Simulation summary

diamond cubic Si [Fd-3m], Sb on Si's site next to Te on Si's site | DFT-r2SCAN | pair binding energy ((Sb_{Si}–Te_{Si})••• formed from Sb_{Si}• + Te_{Si}••, > 0 is attractive) -0.99 eV | pair binding energy ((Sb_{Si}–Te_{Si})•• formed from Sb_{Si}• + Te_{Si}•, > 0 is attractive) -0.41 eV | pair binding energy ((Sb_{Si}–Te_{Si})• formed from Sb_{Si}• + Te_{Si}×, > 0 is attractive) 0.18 eV